DFT results

Within PBEsol+DMFT at 600 K, hexagonal BaMoO3 (space group P6_3/mmc, No. 194) is found to have a smaller of the magnetic-ion shares of the valence and conduction band edge states in DMFT, taken as 0 when no gap exists or a wide band sets it of 0.00 %.

tetragonal Ti5Fe3C (space group P4/mmm, No. 123) was studied in r²SCAN, where its magnetic moment equals 0.00 μB/atom.